DFT results

When CoPdAg2In (space group P3m1) (+2.4% biaxial strain in the (0001) plane) is calculated with DFT-PBEsol, the V/N is 18.0 A^3/atom.
We ran LAK on RuV₃ (space group Pm3̄n) (remark: doubtful: the average over energy may be far from the value at the Fermi level itself, and can even change the other way) and found that its density of states N(E) averaged over approximately EF ± 0.2 eV is 0.790 states/eV per atom.
We ran DFT-PBEsol on Ge₄Si (space group I4/mmm) and found that its ΔHf is 0.27 eV per atom.
When AlSiO₃ (space group P3̄1m) is calculated with SevenNet-0 (machine-learned potential), the GH is 68.98 GPa, the Hill-averaged Young's modulus is 177.6 GPa, the single-crystal elastic constant C11 is 301.5 GPa, the single-crystal elastic constant C12 is 87.08 GPa, the single-crystal elastic constant C13 is 54.98 GPa and the single-crystal elastic constant C33 is 263.0 GPa.
When CSbO₃ (space group R3̄m) is calculated with MS-B86bl (remark: doubtful), the hole eff. mass (directional harmonic avg.) is 1.037 m0.
When InZnAgMn (space group P4mm) (uniaxially strained by -0.75% along [110]) is calculated with DFT-HSE06 (remark: doubtful: it relaxed to a cell whose proportions differ from the given one's by over 8%), the density of states N(E) averaged over approximately EF ± 0.2 eV is 0.285 states/eV per atom, the spin polarisation of the electronic states near the Fermi level is -15.11 %, the highest spin moment of any atom is 4.275 μB, the strain energy is 0.209 meV per atom and the stress along the uniaxial loading direction (positive for tension) is -0.673 GPa.
When Hg3SeTe2 (space group Imm2) is calculated with DFT-PBEsol (remark: metallic, and in good metals electrons carry most of the heat; the lattice part leaves out scattering by electrons, so may be too high), the lowest Γ-point phonon frequency excluding acoustic modes (imaginary reported as negative) is 21.01 cm^-1, the average lattice thermal conductivity at 300 K is 1.242 W/m·K and the Tr(κL)/3 at 300 K with zero isotopic mass variance is 1.243 W/m·K.
When Zn₆S₃Se₂Te (space group P3m1) is calculated with HISS, the computed min. direct gap is 1.662 eV and the hole eff. mass (directional harmonic avg.) is 0.327 m0.
We ran HISS on KInC2O6 (space group R-3) (+0.8% biaxial strain in the (0001) plane) and found that its V/N is 13.2 A^3/atom.
When RbLaPbF6 (space group P3) is calculated with DFT-r2SCAN, the density is 6.226 g cm⁻³, the mean nearest-neighbor separation is 2.504 angstrom, the lattice parameter a is 6.641 angstrom, the lattice constant c is 3.810 angstrom and the mean distance d_avg of the 9 nearest atoms from the Rb site is 2.874 angstrom.
We ran DFT-PBEsol on Cu₂SrO₂ (space group I4₁/amd) (uniaxially strained by -1% along [001]) and found that its lowest Γ-point phonon frequency excluding acoustic modes (imaginary reported as negative) is 51.52 cm^-1, its mean electronic dielectric constant ε∞ is 6.280, its n∞ (orientational average) is 2.506 and its birefringence n∥ − n⊥ relative to the optic axis is -0.078.
When AgInTe₂ (silver indium ditelluride) (space group I4̄2m) ((110) in-plane biaxial strain of +1%) is calculated with GW (G₀W₀@r²SCAN), the computed bandgap is 1.81 eV. Measurements on unstrained AgInTe2 (I-42d) find a band gap of 0.99 eV (300 K, indirect, absorption).